DFT results

Q: What does DFT-HSE06 give for Tc on Zr's site in monoclinic ZrO2 (P21/c) (charge +1, spin 1, about C1 symmetry, nucleus: O with 1 Tc at 1.97 Å and 2 Zr at 2.13 to 2.17 Å, 1.97 Å from the atom with the most spin)?
A: The a_iso(¹⁷O) is -2.11 MHz, the electron–nuclear dipolar coupling constant T for ¹⁷O (A∥ = A_iso + 2T) is -6.35 MHz, the nuclear quadrupole coupling constant of ¹⁷O is -5.08 MHz, the asymmetry parameter η is 0.10, the integrated spin magnetization in the atom's Voronoi volume is 0.109 electrons and the s-orbital spin population in the atom's PAW sphere is 0.001 electrons.

Q: What does r2SCAN on HSE06 geometries give for a titanium–hydrogen defect pair (Ti(Mg)–Hᵢ) in Mg1 O1 (charge -1, spin 1, about C3v symmetry, nucleus: O with 5 Mg at 1.95 to 2.25 Å, 1 H at 2.10 Å and 1 Ti at 2.24 Å, 2.24 Å from the atom with the most spin, mean of 3 alike) (remark: in a test radical the isotropic part was over 25% off the all-electron value)?
A: The a_iso(¹⁷O) is -1.94 MHz and the electron–nuclear dipolar coupling constant T for ¹⁷O (A∥ = A_iso + 2T) is 1.67 MHz.

Q: What does DD-PBE0 on HSE06 geometries give for potassium at the gallium position (K(Ga)) in beta-Ga₂O₃ (charge +2, spin 2, on the Ga site with 4 O at a mean 1.84 Å, about C1 symmetry, nucleus: O with 3 Ga at 1.86 to 2.01 Å, 5.29 Å from the atom with the most spin) (remark: a lower, rearranged state exists; the ground state is unsure)?
A: The a_iso(¹⁷O) is -12.3 MHz, the electron–nuclear dipolar coupling constant T for ¹⁷O (A∥ = A_iso + 2T) is -14.9 MHz, the nuclear quadrupole coupling constant of ¹⁷O is 3.01 MHz and the integrated spin magnetization in the atom's Voronoi volume is 0.355 electrons.

Q: What does r2SCAN on HSE06 geometries give for a tin–copper defect pair (Sn(Si)–Cuᵢ) in quartz (SiO₂) (P3₂21) (charge 0, spin 1/2, about C1 symmetry, nucleus: O with 1 Si at 1.59 Å and 1 Sn at 1.97 Å, 1.97 Å from the atom with the most spin) (remark: this charge is never the stable one; in a test radical the isotropic part was over 25% off the all-electron value)?
A: The a_iso(¹⁷O) is -115 MHz and the electron–nuclear dipolar coupling constant T for ¹⁷O (A∥ = A_iso + 2T) is -23.3 MHz.

Q: What does PBEsol on HSE06 geometries give for a fluorine–lanthanum defect pair (F(O)–La(Hf)) in ferroelectric orthorhombic HfO₂ (charge +1, spin 1/2, on the O site with 3 Hf at a mean 2.10 Å, about C1 symmetry, nucleus: O with 1 O at 2.07 Å, 2 Hf at 2.09 to 2.10 Å and 1 La at 2.31 Å, with the most spin) (remark: a lower, rearranged state exists; the electron may be partly the host's own)?
A: The a_iso(¹⁷O) is -38.3 MHz, the electron–nuclear dipolar coupling constant T for ¹⁷O (A∥ = A_iso + 2T) is -68.9 MHz, the nuclear quadrupole coupling constant of ¹⁷O is -6.61 MHz and the integrated spin magnetization in the atom's Voronoi volume is 0.429 electrons.

Task: estimate the DD-PBE0 on HSE06 geometries result for a calcium–hydrogen defect pair (Ca(Al)–Hᵢ) in α-Al₂O₃ (R3̄c) (charge -1, spin 1/2, about C1 symmetry, nucleus: O with 4 Al at 1.86 to 1.98 Å and 1 H at 2.06 Å, 2.06 Å from the atom with the most spin, the higher in isotropic coupling's size of 2 such) (remark: this charge is never the stable one).
Answer: a_iso(¹⁷O) -37.9 MHz, electron–nuclear dipolar coupling constant T for ¹⁷O (A∥ = A_iso + 2T) -8.68 MHz, nuclear quadrupole coupling constant of ¹⁷O 2.28 MHz and integrated spin magnetization in the atom's Voronoi volume 0.047 electrons

Task: estimate the DFT-HSE06 result for Ca on Sn's site in rutile SnO2 (P42/mnm) (charge +1, spin 3/2, about Cs symmetry, nucleus: O with 3 Sn at 2.04 to 2.12 Å, 2.8 Å from the atom with the most spin, mean of 2 alike) (remark: the ground state is unsure).
Answer: a_iso(¹⁷O) -1.60 MHz, electron–nuclear dipolar coupling constant T for ¹⁷O (A∥ = A_iso + 2T) 1.63 MHz, nuclear quadrupole coupling constant of ¹⁷O 6.34 MHz, asymmetry parameter η 0.36, integrated spin magnetization in the atom's Voronoi volume 0.049 electrons and s-orbital spin population in the atom's PAW sphere 0.001 electrons

Task: estimate the PBEsol on HSE06 geometries result for Al on In's site next to Ga on In's site in bixbyite In2O3 (Ia-3) (charge +1, spin 1/2, on the In site with 6 O at a mean 2.18 Å and the In site with 6 O at a mean 2.19 Å, about C1 symmetry, nucleus: O with 4 In at 2.12 to 2.27 Å, 2.71 Å from the atom with the most spin).
Answer: a_iso(¹⁷O) -4.16 MHz, electron–nuclear dipolar coupling constant T for ¹⁷O (A∥ = A_iso + 2T) -16.1 MHz, nuclear quadrupole coupling constant of ¹⁷O -1.33 MHz and integrated spin magnetization in the atom's Voronoi volume 0.099 electrons

Task: estimate the DD-PBE0 on HSE06 geometries result for a vacancy–vacancy defect pair (V(O)–V(O)) in O4 Si1 Zr1 (I4₁/amd) (charge -3, spin 1/2, about C1 symmetry, nucleus: O with 1 Si at 1.61 Å and 2 Zr at 2.18 to 2.42 Å, 3.73 Å from the atom with the most spin).
Answer: a_iso(¹⁷O) -6.41 MHz, electron–nuclear dipolar coupling constant T for ¹⁷O (A∥ = A_iso + 2T) -1.10 MHz and integrated spin magnetization in the atom's Voronoi volume 0.020 electrons

Task: estimate the DD-PBE0 on HSE06 geometries result for a fluorine–yttrium defect pair (F(O)–Y(Ge)) in quartz-type GeO₂ (charge +1, spin 1/2, about C1 symmetry, nucleus: O with 1 Ge at 1.80 Å and 1 Y at 2.63 Å, with the most spin).
Answer: a_iso(¹⁷O) -50.6 MHz, electron–nuclear dipolar coupling constant T for ¹⁷O (A∥ = A_iso + 2T) -138 MHz, nuclear quadrupole coupling constant of ¹⁷O -14.7 MHz and integrated spin magnetization in the atom's Voronoi volume 0.960 electrons

Q: What does DFT-HSE06 give for Y on Ti's site in rutile TiO2 (P42/mnm) (charge 0, spin 1/2, about C1 symmetry, nucleus: O with 2 Ti at 1.89 to 1.90 Å and 1 Y at 2.18 Å, 2.67 Å from the atom with the most spin)?
A: The a_iso(¹⁷O) is -4.26 MHz, the electron–nuclear dipolar coupling constant T for ¹⁷O (A∥ = A_iso + 2T) is -4.27 MHz, the nuclear quadrupole coupling constant of ¹⁷O is -1.71 MHz, the asymmetry parameter η is 0.37, the integrated spin magnetization in the atom's Voronoi volume is 0.023 electrons and the s-orbital spin population in the atom's PAW sphere is 0.001 electrons.

Task: estimate the DFT-HSE06 result for Sr on Hf's site next to interstitial H in HfZrO4 (Pc) (polar orthorhombic phase, Hf and Zr in alternate (001) planes, charge 0, spin 1/2, about C1 symmetry, nucleus: O with 1 O at 2.08 Å, 1 Hf at 2.09 Å, 1 Zr at 2.10 Å and 1 Sr at 2.32 Å, with the most spin) (remark: this charge is never the stable one).
Answer: a_iso(¹⁷O) -56.6 MHz, electron–nuclear dipolar coupling constant T for ¹⁷O (A∥ = A_iso + 2T) -96.7 MHz, nuclear quadrupole coupling constant of ¹⁷O -9.97 MHz, asymmetry parameter η 0.37, integrated spin magnetization in the atom's Voronoi volume 0.598 electrons and s-orbital spin population in the atom's PAW sphere 0.011 electrons